Simulation summary

DFT (r2SCAN) run on HfTi4Mo3 (R-3m) (remark: the magnetic order is undecided) finished: magnetic moment = 0.00 Bohr magnetons per atom
r2SCAN+rVV10 run on Sb4O4BrF3 (P-1) finished: magnetic moment = 0.00 Bohr magnetons per atom
r2SCAN+U run on hexagonal Li₄CuNb₅O₁₀ (P-6m2) finished: magnetic moment = 0.00 Bohr magnetons per atom
DFT (r2SCAN) run on orthorhombic PdBr₂ (Pnma) finished: magnetic moment = 0.00 Bohr magnetons per atom
DFT (r2SCAN) run on cubic LiLaMg₂ (F-43m) finished: magnetic moment = 0.00 Bohr magnetons per atom
DFT (r2SCAN) run on cubic LiTi₃N₄ (Pm-3m) finished: magnetic moment = 0.00 Bohr magnetons per atom
DFT-PBEsol run on rhombohedral La₂Ge₂Te (R-3m) finished: magnetic moment = 0.00 Bohr magnetons per atom
DFT (r2SCAN) run on rhombohedral TiNbO₃ (R-3) (remark: the magnetic order is undecided) finished: magnetic moment = 0.00 Bohr magnetons per atom
DFT-PBEsol run on TaAlC2 (R-3m) finished: magnetic moment = 0.00 Bohr magnetons per atom
r2SCAN+rVV10 run on tetragonal Hg₂SiTe₄ (I-4) finished: magnetic moment = 0.00 Bohr magnetons per atom
DFT (r2SCAN) run on monoclinic TaSbO₄ (C2/c) finished: magnetic moment = 0.00 Bohr magnetons per atom
DFT (r2SCAN) run on PdAsP (Cc) finished: magnetic moment = 0.00 Bohr magnetons per atom
hybrid DFT (HSE06) run on Ti4WO11 (C2/m) finished: magnetic moment = 0.00 Bohr magnetons per atom
r2SCAN+U run on LaMgVO5 (P21/c) finished: magnetic moment = 0.00 Bohr magnetons per atom
DFT (r2SCAN) run on ThPtSn (F-43m) finished: magnetic moment = 0.00 Bohr magnetons per atom
hybrid DFT (HSE06) run on triclinic SrCdSn₂O₆ (P-1) finished: magnetic moment = 0.00 Bohr magnetons per atom